Computed values

compound	system	method	remark	activation energy of the defect's diffusivity (charge +2, 100 to 400 °C) [eV]	log10 of the diffusivity's Arrhenius prefactor in cm²/s (charge +2, 100 to 400 °C)
amorphous InGaZnO4 with an O vacancy	168-atom sample no. 5	HSE06 (relaxed in HSE06) + transition-state theory with r²SCAN prefactors	a learned potential made the glass; not checked against measurements; corrected for the glass's own relaxation	1.18	-1.6